First-principles data

According to HSE06, lanthanum replacing aluminum in a-Al2O3 (remark: this method missed its lab check; a learned potential made the glass; only 3 of 6 sites gave a value) has a SD of vertical charge transition level from E_VBM across defect sites (q: +1 → 0) of 0.34 eV and a SD of vertical charge transition level from E_VBM across defect sites (q: -1 → 0) of 0.70 eV.
At the HSE06 level, niobium replacing tantalum in a-Ta2O5 (remark: this method missed its lab check; a learned potential made the glass; often inside a band) shows a SD of vertical charge transition level from E_VBM across defect sites (q: 0 → -1) of 0.14 eV.
According to HSE06, interstitial fluorine in a-Y2O3 (remark: this method missed its lab check; a learned potential made the glass; only 3 of 6 sites gave a value) has a SD of vertical charge transition level from E_VBM across defect sites (q: 0 → -1) of 0.22 eV.
At the HSE06 level, bromine replacing nitrogen in a-Si2N2O (remark: this method missed its lab check in oxides; a learned potential made the glass; only 3 of 6 sites gave a value) shows a SD of vertical charge transition level from E_VBM across defect sites (q: -1 → 0) of 0.13 eV.
At the HSE06 level, tungsten replacing titanium in a-TiO2 (remark: this method missed its lab check; a learned potential made the glass; only 3 of 6 sites gave a value) shows a SD of vertical charge transition level from E_VBM across defect sites (q: +2 → +1) of 0.09 eV.
At the HSE06 level, W on Sn's site in amorphous SnO2 (remark: this method missed its lab check; a learned potential made the glass) shows a SD of vertical charge transition level from E_VBM across defect sites (q: +1 → +2) of 0.38 eV.
According to HSE06, interstitial B in amorphous HfO2 (remark: this method missed its lab check; a learned potential made the glass; only 2 of 6 sites gave a value) has a SD of vertical charge transition level from E_VBM across defect sites (q: +2 → +1) of 0.33 eV.
According to HSE06, cobalt replacing lanthanum in a-La2O3 (remark: this method missed its lab check; a learned potential made the glass) has a SD of vertical charge transition level from E_VBM across defect sites (q: +1 → 0) of 0.19 eV, a SD of vertical charge transition level from E_VBM across defect sites (q: 0 → -1) of 0.37 eV, a SD of vertical charge transition level from E_VBM across defect sites (q: -1 → 0) of 0.25 eV, a SD of vertical charge transition level from E_VBM across defect sites (q: -1 → -2) of 0.39 eV and a SD of vertical charge transition level from E_VBM across defect sites (q: -2 → -1) of 0.56 eV.
At the HSE06 level, an oxygen-site vacancy in a-Al2HfO5 (remark: this method missed its lab check; a learned potential made the glass; only 4 of 12 sites gave a value) shows a SD of vertical charge transition level from E_VBM across defect sites (q: 0 → -1) of 0.05 eV.
At the HSE06 level, interstitial platinum in a-InGaZnO4 (remark: this method missed its lab check; a learned potential made the glass) shows a SD of vertical charge transition level from E_VBM across defect sites (q: +3 → +2) of 0.27 eV, a SD of vertical charge transition level from E_VBM across defect sites (q: +1 → +2) of 0.38 eV and a SD of vertical charge transition level from E_VBM across defect sites (q: 0 → +1) of 0.28 eV.
According to HSE06, an oxygen interstitial in a-ZnSnO3 (remark: this method missed its lab check; a learned potential made the glass; often inside a band) has a SD of vertical charge transition level from E_VBM across defect sites (q: +1 → 0) of 0.36 eV and a SD of vertical charge transition level from E_VBM across defect sites (q: -1 → -2) of 0.29 eV.
At the HSE06 level, C on Zr's site in amorphous ZrO2 (remark: this method missed its lab check; a learned potential made the glass) shows a SD of vertical charge transition level from E_VBM across defect sites (q: -2 → -1) of 0.24 eV.